| compound | space group | system | functional | remark | dipolar ⁹³Nb hyperfine coupling T (A∥ = A_iso + 2T) [MHz] |
|---|---|---|---|---|---|
| α-Al2O3 | - | Nb_Al defect, charge -1, spin 3/2, about C3 symmetry, nucleus: Nb with 6 O at 2.11 to 2.16 Å, part of the defect and with the most spin | PBEsol on HSE06 geometries | transition-metal guests' couplings missed their lab check; the orbital term is left out, and may be large | 1.33 |
| monoclinic HfO2 | P2_1/c | Nb_Hf-Sc_Hf pair, charge -1, spin 1/2, about C1 symmetry, nucleus: Nb with 7 O at 1.96 to 2.28 Å, part of the defect and with the most spin | PBEsol on HSE06 geometries | transition-metal guests' couplings missed their lab check; the orbital term is left out, and may be large | 101 |